gaseous Mo(NtBu)2Me, name: bis(tert-butylimido)(methyl)molybdenum / PBE0-D3(BJ)//ωB97X-D3(BJ) (remark: not checked against measurements; a ground state's spin is unsure) / adiabatic electron affinity EA_ad 0.99 eV / E(neutral) − E(anion) at the anion's equilibrium geometry 1.11 eV
As2Se3 (C2/m), interstitial nitrogen atom / r2SCAN+rVV10 (remark: a lower state may be missing; the spin is unsure; this charge state isn't settled) / m_loc(N), q = 0, PAW-sphere projection 0.04 Bohr magnetons
RuAl (Pm-3m), free-standing 1.2 nm diameter [110] nanowire, 36 atoms per repeat, as Al18Ru18 / PBEsol on rescaled r2SCAN geometries (remark: this method missed its lab check on elements' work functions) / Φ 4.35 eV
the gas-phase reaction InCl2(NEt2) → InCl2(NHEt) + C2H4 / ωB97M(2)//PBE0-D3(BJ) (remark: not checked against measurements) / enthalpy change of the reaction at 298 K 79.7 kJ mol⁻¹